GaAl$_3$As$_2$Sb$_2$ [R3m], neutral vacancy on the aluminum sublattice (VAl) (site 3 of 3), 32-atom cell, from the pure elements by rVV10 (remark: doubtful: it includes the strain energy of another functional's geometry) => E$_{form}$ 1.70 eV
TiAg$_3$Zn$_{12}$ [P4/mmm], neutral vacancy on the zinc sublattice (VZn) (site 1 of 5), 32-atom cell, from the pure elements by HSE (remark: doubtful: it includes the strain energy of another functional's geometry) => E$_{form}$ 1.50 eV
CdHg6Te7 [P1], neutral Hg interstitial, 28-atom cell, from the pure elements by PBEsol+D3(BJ) (remark: doubtful: it includes the strain energy of another functional's geometry) => E$_{form}$ 1.10 eV
MoO3 [P1], neutral Mo vacancy (site 1 of 4), 32-atom cell, Mo-rich by DFT-LDA (remark: doubtful: it includes the strain energy of another functional's geometry) => E$_{form}$ 11.30 eV
Ca$_2$Rh$_3$As [R-3m], neutral arsenic on the rhodium site (AsRh), 24-atom cell, from the pure elements by GGA-PBEsol => E$_{form}$ -0.08 eV
Sc3Ni4P4 [C2/m], neutral Ni-on-Sc antisite (6-fold site), 33-atom cell, from the pure elements by DFT-LDA (remark: doubtful: it includes the strain energy of another functional's geometry) => E$_{form}$ 3.91 eV
Ru3GeSi2 [P4/mmm], neutral Ru-on-Si antisite, 24-atom cell, from the pure elements by r²SCAN => E$_{form}$ 2.79 eV
BaTi4S8 [R-3m], neutral O interstitial, 26-atom cell, from the pure elements by MACE-MPA-0 (machine-learned potential) => E$_{form}$ -1.08 eV